Simulation summary

Crystal, Space group, System, Method, Mean atomic volume [Å^3/atom]
Rh2Ga2Ge, P-3m1, -, vdW-DF3-opt2, 15.7
CaPdAlSi2, I-4m2, +2.4% biaxial strain in the (100) plane, DFT (PBEsol), 17.7
Ga3AlN4, P-43m, -0.8% uniaxial strain along [001], DFT (r2SCAN), 11.1
orthorhombic InGa2AlAs4, #38, -2% uniaxial strain along [100], PET-OMat-S (machine-learned potential), 24.9
tetragonal IrB, #129, -, hybrid DFT (HSE06), 10.5
rhombohedral ordered Hg0.6Zn0.4Se, #160, -, DFT (r2SCAN), 26.7
Mo2Ga, I4/mmm, -, PET-MAD-S 1.6 (machine-learned potential), 15.3
rhombohedral ordered Ge0.375Si0.625, #160, -, DFT (r2SCAN), 21.1